Computed values

crystal, space group, theory, computed bandgap [eV]
NbTl₃O₄, "Imm2, #44", r²SCANh, 3.43
GaCsS₂-mC16, -, DD-r²SCANH with spin-orbit coupling, 5.50